Compound  Symmetry  Method  Nearest neighbours (Hf–H) [Å]  Nearest neighbours (Hf–S) [Å]  Nearest neighbours (H–Br) [Å]
HfHSBr  R3m  r2SCAN+rVV10  2.03  2.55  2.71